Q: What does SevenNet-l3i5 (machine-learned potential) give for BaRhIrSn2 [P4/nmm]?
A: The lowest optical phonon frequency at Γ (imaginary shown as negative) is 35.76 1/cm.

Task: estimate the HSE06 result for Ir4In3Sn3 [P2/m].
Answer: lowest optical phonon frequency at Γ (imaginary shown as negative) 64.70 1/cm

Q: What does PET-OMAD-S (machine-learned potential) give for AgScSiSe4 [I-4]?
A: The lowest optical phonon frequency at Γ (imaginary shown as negative) is 38.95 1/cm.

Task: estimate the PBEsol result for Pd2TeSe6 [P-31m].
Answer: lowest optical phonon frequency at Γ (imaginary shown as negative) 62.25 1/cm

Q: What does HSE06 give for Ru2CoAl4 [R-3m]?
A: The lowest optical phonon frequency at Γ (imaginary shown as negative) is 115.6 1/cm.

Q: What does HSE06+D3(BJ) give for C2F6Hg2O6S2 [P-1] (at 1.5 GPa)?
A: The lowest optical phonon frequency at Γ (imaginary shown as negative) is 41.11 1/cm.

Q: What does GFN1-xTB (tight binding) give for NbPtS4 [P2/m] (remark: doubtful: it relaxed to a cell whose proportions differ from the given one's by over 8%)?
A: The lowest optical phonon frequency at Γ (imaginary shown as negative) is -132.8 1/cm.

Q: What does PET-MAD-S 1.6 (machine-learned potential) give for γ-zirconium monohydride ((001)-plane biaxial strain: -0.8%)?
A: The lowest optical phonon frequency at Γ (imaginary shown as negative) is 165.2 1/cm.